First-principles data

compound & space group & system & functional & remark & result \\
\hline
an extra Ga atom in densified amorphous SiO2 & - & charge +3, mean over cells' lowest sites & DFT (r2SCAN) & the glass is a bond-switching model & Bader effective charge of Ga, positive for electron loss 2.04 e; total magnetic moment 0.0 μB \\
N1 Nb2 & P-31m & diffusion of interstitial Ga & DFT (r2SCAN) & - & QTAIM charge of Ga in the ground-state configuration -1.07 e; magnetic moment of Ga in the lowest-energy state 0 μB; ground-state relaxation volume 18.4 Å3; closest Ga-Nb contact in the lowest-energy structure 2.38 angstrom; closest Ga-N contact in the lowest-energy structure 2.74 angstrom \\